Computed values

Formula & Symmetry & System & Method & Superconducting critical temperature T_c at a hole concentration of 0.1 per atom in r2SCAN [K] & Anisotropic T_c at a doping of 0.1 holes per atom (r2SCAN) [K] & e-ph coupling parameter for 0.1 doped holes per atom using the r²SCAN functional & Allen–Dynes log-average phonon frequency (0.1 holes/atom, r2SCAN) [meV] \\
\hline
tetragonal GaCd2CuTe4 & #82 & carriers: holes, per-atom: 0.1 & DFT-r2SCAN & 0.0 & 0.0 & 0.24 & 7.2 \\
orthorhombic CdMg3Se4 & #31 & carriers: holes, per-atom: 0.1 & DFT-r2SCAN & 0.7 & 0.7 & 0.55 & 4.7 \\
ScInTe3 & R3m & carriers: holes, per-atom: 0.1 & DFT-r2SCAN & 0.0 & 0.0 & 0.26 & 7.1 \\
tetragonal SnHgAg2Te4 & #82 & carriers: holes, per-atom: 0.1 & DFT-r2SCAN & 0.0 & 0.0 & 0.27 & 5.2 \\